Calculated properties

crystal; symmetry; system; method; remark; total magnetic moment per atom [μ_B/atom]
MnPt2Co3; C2/m; -; HISS; -; 1.87
orthorhombic FePdSrAs2; #22; -; MS-B86bl; -; 0.00
tetragonal Al4CoRu5; #123; -; DFT-r2SCAN; -; 0.41
cubic Au3V; #221; -; DFT (LDA); -; 0.82
trigonal Ga2MnS4; #164; -; rVV10; not the ground state; 0.70
rhombohedral perovskite CrLaO3; -; +3% isotropic strain within the (10-10) plane; DFT-PBEsol; -; 0.00
trigonal ZrCr4Se8; #164; +1.5% isotropic strain within the (0001) plane; DFT-PBEsol; -; 0.83
USbBi; P4/nmm; -; LDA (VWN); -; 0.00